Simulation summary

crystal	space group	case	functional	average outward breathing displacement of the defect's nearest neighbours [Å]	maximum host-atom displacement Δr$_{max}$ [Å]
Pt$_{4}$Zr$_{2}$HfSb$_{4}$	I-42m	point defect V$_{\mathrm{Sb}}^{×}$ (4-fold site), 33 atoms per supercell	DFT-r2SCAN	0.062	0.111